r2SCAN meta-GGA predicts that intermetallic La$_{3}$Sc (No. 221) (remark: doubtful) has an enthalpy of mixing ΔH$_{mix}$ with respect to pure Fm-3m lanthanum and Fm-3m scandium of 7.819 meV/atom.